According to BLYP, Ca4PTe2Cl (No. 139) has a CBM effective mass of 0.40 mₑ. According to r²SCAN, VCr2Co6Al3 (No. 71) has a ΔH_f of -0.31 eV per atom. At the PET-OMat-S (machine-learned potential) level, Hf3ZrV4Ge4 (No. 107) shows a ΔH_f of -0.63 eV per atom. At the rVV10 level, CaAu2F8 (C2/m) (remark: doubtful) shows a CBM effective mass of 1.74 mₑ. At the r²SCAN level, Sc3Sb2S (No. 71) shows a mean atomic volume of 22.8 Å³/atom. At the r²SCAN level, LaHgSi (No. 109) (remark: without LO-TO splitting) shows a highest Γ-point phonon frequency of 315 1/cm. At the HSE06+D3 level, Li2TeIBr5 (No. 8) shows a mean atomic volume of 29.9 Å³/atom. According to PBEsol, Nb3WB4 (No. 8) has a mean atomic volume of 10.9 Å³/atom.